DFT results

[r2SCAN+rVV10] a free-standing (101) film of 8 cation layers cut from polar orthorhombic (Pca21) Hf0.5Zr0.5O2, polar axis c, Hf and Zr in alternate planes, with 5 H2O taken up on each face per 37 Å² cell (remark: not checked against measurements; the bare film is only metastable; some molecules are loosely bound and turn easily; sensitive to the arrangement of H): ionisation energy minus that of the adsorbate-free film (taken from the bulk valence band edge, mean of both sides) = -0.18 eV